First-principles data

Task: estimate the r²SCAN+rVV10 result for cubic SnBaF₆ [Fm-3m] ((111) plane strained biaxially by +1.6%, remaining dimensions unchanged).
Answer: computed band-gap energy 6.58 eV

Q: What does r2SCAN give for tetragonal Ga₂Ir₄Sr₄SiGe [I4mm] (uniaxial strain ε = -1.2% along [100])?
A: The computed band-gap energy is 0.00 eV.

Q: What does HSE06 give for monoclinic MgCd₂S₃ [Cc]?
A: The computed band-gap energy is 2.74 eV.

Task: estimate the HSE06 result for orthorhombic Zn₂SnMgO₄ [Pmm2].
Answer: computed band-gap energy 2.06 eV

Task: estimate the HSE06 result for cubic HgSrBaGe [F-43m] (lattice fixed to that of BaSrHgSn).
Answer: computed band-gap energy 0.27 eV

Q: What does HSE06 give for rhombohedral Ca₃SO₆ [R-3] (lattice fixed to that of Ca₃SeO₆)?
A: The computed band-gap energy is 5.35 eV.

Q: What does HISS give for monoclinic Mo₅Nb₂ [C2/m] ((001) plane strained biaxially by +3%)?
A: The computed band-gap energy is 0.00 eV.

When unstrained ZnS (2H, P63mc) is measured, the band gap is 3.89 eV.
Task: estimate the DD-r²SCANH result for hexagonal ZnS (+2.4% [1-100]/[11-20] shear strain).
Answer: computed band-gap energy 3.75 eV